Calculated properties

bare Al(111) slab, surface Al atom (bonded to 6 Al, and to Cl of the adsorbate; 0.3 Å above the adsorbate-free surface's top heavy atom; one of 4 alike) beside intact adsorbed MoCl5, at a coverage of 0.91/nm²
functional: r2SCAN on r2SCAN+rVV10 geometries
remark: may be in another magnetic state
Al Bader charge (ground state): 0.61 e
Bader charge on Al in the core-hole state, including the charge of the hole: -0.60 e

Al_i in amorphous Al2SiO5, charge state 0, averaged over cells
functional: r2SCAN
remark: a learned potential made the glass
Al Bader charge, transition-state configuration of migration: 1.46 e

HfC (space group Fm-3m), Al migration by the interstitial mechanism
functional: r2SCAN
Q_Bader(Al), lowest-energy state: 2.27 e
Al magnetic moment in the lowest-energy configuration: 0 μB
relaxation volume in the lowest-energy state: 18.1 Å3
shortest Al-C distance in the lowest-energy state: 1.97 Å
shortest Al-Hf distance in the lowest-energy state: 2.36 Å

(0001)-oriented α-Al2O3 with its surface hydroxylated to 15.3 bridging OH per nm², Al atom (in C4H10AlO3; bonded to 2 C and O, and to 2 O of the surface) of the adsorbed product of the step O-AlEt2* + O3 → O-AlEt(CH2CH2-OOOH)* (earlier: AlEt3 monomer binds at O-H and loses Et as C2H6), at a coverage of 0.73/nm²
functional: r2SCAN on r2SCAN+rVV10 geometries
remark: the product may have lower forms
Al Bader charge (ground state): 2.39 e
Bader charge on Al in the core-hole state, including the charge of the hole: 2.56 e
adsorbate's uptake of Bader electrons in response to core ionisation (overstates the charge transfer): 0.26

cubic Au (gold) (space group Fm-3m), vacancy-assisted Al migration, occupying the Au lattice site, associated with a missing Au atom
functional: r2SCAN
Q_Bader(Al), lowest-energy state: 1.84 e
Al magnetic moment in the lowest-energy configuration: 0 μB
relaxation volume in the lowest-energy state: -9.8 Å3
shortest Al-Au distance in the lowest-energy state: 2.83 Å

amorphous SiO2 with 4.1 OH groups/nm², Al atom (bonded to 3 O of the surface) of the adsorbed product of the step O-H* + (O)2AlMe* → (O)3Al* + CH4 (earlier: AlMe3 monomer binds at O-H and loses Me as CH4, then the grafted group loses Me as CH4 to another O-H), at a coverage of 0.69/nm²
functional: r2SCAN on r2SCAN+rVV10 geometries
remark: one small patch, and a learned potential made the glass; the surface is metastable, as it has a lower form; the product may have lower forms
Al Bader charge (ground state): 2.47 e
Bader charge on Al in the core-hole state, including the charge of the hole: 2.91 e
adsorbate's uptake of Bader electrons in response to core ionisation (overstates the charge transfer): 0.56

wurtzite aluminium nitride, complex formed by a Ca-on-Al substitution and a Hf-on-Al substitution, charge state 0
functional: r2SCAN
atoms-in-molecules (AIM) charge of one aluminum atom 3.8 Å from the defect's center: 2.39 e
atoms-in-molecules (AIM) charge of one aluminum atom 4.2 Å from the defect's center: 2.40 e
atoms-in-molecules (AIM) charge of one nitrogen atom 4.3 Å from the defect's center: -2.39 e
q_Bader(Al) averaged over 2 atoms 4.5 Å from the defect center: 2.40 e
q_Bader(Al) averaged over 2 atoms 4.6 Å from the defect center: 2.40 e
atoms-in-molecules (AIM) charge of one aluminum atom 6.2 Å from the defect's center: 2.40 e